Pt0.5Ni0.5Te2 (space group P-3m1), random-alloy phase by r2SCAN+rVV10 -> alloy mixing energy E_mix 7.5 meV atom⁻¹, interaction parameter of mixing Ω_mix 0.090 eV per shared site, calculated density 8.84 g/cm3, volume in excess of the Vegard's law prediction 0.6 %
NaAlF4 (010) surface (space group Cmcm), outermost layer Na, subsurface 2 F by DFT-r2SCAN -> occupied surface-state energy referenced to the valence band top 0.20 eV, direction-averaged surface stress (tensile positive) 0.0 N/m